DFT results

| crystal | symmetry | system | theory | remark | result |
|---|---|---|---|---|---|
| Ge4Si | C2/m, No. 12 | neutral germanium vacancy (site 4 of 4), simulation box of 30 atoms | PBE | doubtful | total spin magnetic moment of the cell 0.001 Bohr magnetons |
| L11 PtCu | R-3m | neutral Cu vacancy, 32-atom cell | PBE | - | near-Fermi-level density of states (DOS, window half-width ≈ 0.4 eV) 0.537 states/eV per atom |
| InN3ScY | P3m1, No. 156 | - | PBEsol | - | calculated VBM–CBM gap 1.12 eV |
| HfO8Si2Sn | I-4m2, No. 119 | neutral silicon on the tin site, simulation box of 48 atoms | HSE06@PBE | - | calculated widest band gap in the vicinity of the Fermi level 3.997 eV; calculated gap between the highest occupied and lowest unoccupied levels 3.997 eV |